Computed values

compound & space group & case & theory & remark & isotropic ²⁹Si hyperfine parameter A$_{iso}$ [MHz] & anisotropic ²⁹Si hyperfine constant b (A∥ = a + 2b) [MHz] \\
\hline
elemental silicon (Si) & - & Sb$_\text{Si}$-Vac$_\text{Si}$ associate, charge -2, spin 1/2, about D3d symmetry, nucleus: Si with 4 Si at 2.36 Å, 3.84 Å from the atom with the most spin, mean of 6 alike & HSE06 & probably depends on the cell's size; sensitive to the k-mesh; rough, as it's sensitive to the k-mesh; the isotropic part lacks core polarization & -4.36 & -0.13 \\
beta-trisilicon tetranitride & P6$_3$/m & P$_\text{Si}$-P$_\text{Si}$ associate, charge -1, spin 1/2, about C1 symmetry, nucleus: Si with 4 N at 1.73 to 1.76 Å, 2.99 Å from the atom with the most spin & HSE06 & this charge is never the stable one; the isotropic part lacks core polarization & -33.8 & -1.64 \\
alpha-quartz silicon(IV) oxide & P3$_2$21 & C$_\text{Si}$-O$_\text{i}$ associate, charge +1, spin 1/2, about C1 symmetry, nucleus: Si with 4 O at 1.59 to 1.71 Å, 2.44 Å from the atom with the most spin & PBEsol on HSE06 geometries & the isotropic part lacks core polarization & 9.17 & -0.63 \\
sinoite (disilicon dinitride oxide) & - & Vac$_\text{N}$ defect, charge 0, spin 1/2, about C1 symmetry, nucleus: Si with 1 O at 1.62 Å and 2 N at 1.72 to 1.74 Å, with the most spin & HSE06 & a lower, rearranged state exists; the state is in doubt; the isotropic part lacks core polarization & -674 & -44.5 \\
4H-carborundum & P6$_3$mc & O$_\text{C}$-H$_\text{i}$ associate, 4H polytype, charge 0, spin 1/2, on the quasi-cubic site of C, about C1 symmetry, nucleus: Si with 4 C at 1.86 to 1.89 Å, 2.93 Å from the atom with the most spin & r2SCAN on HSE06 geometries & this charge is never the stable one; the isotropic part lacks core polarization & -23.0 & -2.28 \\
zinc-blende SiGe & F-43m & P on Si's site next to a vacancy of Si, an ordered alloy, charge 0, spin 1/2, about C1 symmetry, nucleus: Si with 4 Ge at 2.39 to 2.42 Å, 5.91 Å from the atom with the most spin & PBEsol on HSE06 geometries & the ground state is unsure; the isotropic part lacks core polarization & -13.1 & -3.97 \\